DFT results

With r2SCAN+rVV10 with HSE06 band edges, we obtain for a CaMoO4(001) (I4_1/a)/BiVO4(010) (C2/c) heterostructure a valence offset (film less substrate) of -1.21 eV and a conduction offset (film less substrate) of 0.475 eV. With r2SCAN+rVV10 with HSE06 band edges, we obtain for a Ba2BiSbO6(10-14) (R-3)/BaSnO3(110) (Pm-3m) heterostructure, lattice match 2 a valence offset (film less substrate) of 1.64 eV and a conduction offset (film less substrate) of 1.76 eV. Calculations on a CuSbS2(001) (Pnma)/GaP(100) (F-43m) heterostructure with r2SCAN+rVV10 with HSE06 band edges yield a valence offset (film less substrate) of -0.529 eV and a conduction offset (film less substrate) of -1.10 eV. Calculations on a Ca3Ti2O7(110) (Cmc2_1)/PdF4(100) (Fdd2) heterostructure with r2SCAN+rVV10 with HSE06 band edges yield a valence offset (film less substrate) of 1.30 eV and a conduction offset (film less substrate) of 2.38 eV. Calculations on F-43m BeTe(110) on I4/mmm Sr3Ti2O7(001), fit 2 with r2SCAN+rVV10 with HSE06 band edges yield a valence offset (film less substrate) of -0.391 eV and a conduction offset (film less substrate) of -1.46 eV. With r2SCAN+rVV10 with HSE06 band edges, we obtain for a CsAu(110) (Pm-3m)/As2Se3(010) (P2_1/c) heterostructure a valence offset (film less substrate) of 0.947 eV and a conduction offset (film less substrate) of 0.0525 eV. Calculations on a K2SiF6(111) (Fm-3m)/Ba5Nb4O15(0001) (P-3m1) heterostructure with r2SCAN+rVV10 with HSE06 band edges yield a valence offset (film less substrate) of -2.93 eV and a conduction offset (film less substrate) of 3.17 eV. As measured, the interface of GaN with SrTiO3 has a valence band offset of 0.1 eV (GaN's edge is the higher, MBE film, XPS) and a conduction band offset of 0.2 eV (GaN's edge is the higher, MBE film, XPS). With r2SCAN+rVV10 with HSE06 band edges, we obtain for a GaN(110) (F-43m)/SrTiO3(110) (Pm-3m) heterostructure a valence offset (film less substrate) of 1.37 eV and a conduction offset (film less substrate) of 1.03 eV. With r2SCAN+rVV10 with HSE06 band edges, we obtain for P63/mmc GaS(0001) on R-3m Bi2Te2S(0001) a valence offset (film less substrate) of -0.783 eV and a conduction offset (film less substrate) of 1.26 eV. Calculations on a LiZnP(110) (F-43m)/GeO2(110) (P4_2/mnm) heterostructure with r2SCAN+rVV10 with HSE06 band edges yield a valence offset (film less substrate) of 2.65 eV and a conduction offset (film less substrate) of 0.756 eV. With r2SCAN+rVV10 with HSE06 band edges, we obtain for Cmc21 SrBi2Ta2O9(100) on Fm-3m CaS(100) a valence offset (film less substrate) of -1.38 eV and a conduction offset (film less substrate) of -1.04 eV. Calculations on Fd-3m C(110) on P3221 SiO2(10-11), fit 2 with r2SCAN+rVV10 with HSE06 band edges yield a valence offset (film less substrate) of 2.49 eV and a conduction offset (film less substrate) of -0.0676 eV. With r2SCAN+rVV10 with HSE06 band edges, we obtain for a Sr2B2O5(001) (P2_1/c)/AlP(110) (F-43m) heterostructure a valence offset (film less substrate) of -3.88 eV and a conduction offset (film less substrate) of 0.0227 eV. With r2SCAN+rVV10 with HSE06 band edges, we obtain for a SrBi2O4(100) (C2/m)/Na2O(110) (Fm-3m) heterostructure a valence offset (film less substrate) of -0.252 eV and a conduction offset (film less substrate) of -0.310 eV. Calculations on a MoS2(0001) (P6_3/mmc)/AgAlO2(10-10) (P6_3/mmc) heterostructure with r2SCAN+rVV10 with HSE06 band edges yield a valence offset (film less substrate) of 0.862 eV and a conduction offset (film less substrate) of -0.569 eV. Calculations on a HfO2(100) (P4_2/nmc)/FeAs2(010) (Pnnm) heterostructure, lattice match 2 with r2SCAN+rVV10 with HSE06 band edges yield a valence offset (film less substrate) of -3.22 eV and a conduction offset (film less substrate) of 1.76 eV. Calculations on a K2Se3(110) (Cmc2_1)/AgScSe2(10-10) (P-3m1) heterostructure with r2SCAN+rVV10 with HSE06 band edges yield a valence offset (film less substrate) of -0.877 eV and a conduction offset (film less substrate) of -0.744 eV. Calculations on a Ca2Sn(100) (Pnma)/ZnSiO3(110) (C2/c) heterostructure, lattice match 2 with r2SCAN+rVV10 with HSE06 band edges yield a valence offset (film less substrate) of 4.90 eV and a conduction offset (film less substrate) of -0.272 eV. With r2SCAN+rVV10 with HSE06 band edges, we obtain for Fm-3m CaF2(110) on P2/c GdTaO4(010), fit 2 (remark: 4f levels left out) a valence offset (film less substrate) of -1.54 eV and a conduction offset (film less substrate) of 2.35 eV. With r2SCAN+rVV10 with HSE06 band edges, we obtain for a CaNb2O4(010) (Pbcm)/HfO2(210) (Pca2_1) heterostructure a valence offset (film less substrate) of 3.55 eV and a conduction offset (film less substrate) of -0.401 eV. With r2SCAN+rVV10 with HSE06 band edges, we obtain for a BN(100) (F-43m)/PdS2(001) (Pbca) heterostructure a valence offset (film less substrate) of -0.793 eV and a conduction offset (film less substrate) of 4.09 eV. With r2SCAN+rVV10 with HSE06 band edges, we obtain for a BaMg2Bi2(10-11) (P-3m1)/CuGaS2(101) (I-42d) heterostructure a valence offset (film less substrate) of 1.60 eV and a conduction offset (film less substrate) of -0.00958 eV. Calculations on a SnS2(0001) (P-3m1)/Ca2SnO4(010) (Pbam) heterostructure with r2SCAN+rVV10 with HSE06 band edges yield a valence offset (film less substrate) of -0.287 eV and a conduction offset (film less substrate) of -2.48 eV. Calculations on F-43m ZnS(110) on Pnma YAlO3(001) with r2SCAN+rVV10 with HSE06 band edges yield a valence offset (film less substrate) of 1.79 eV and a conduction offset (film less substrate) of -2.16 eV.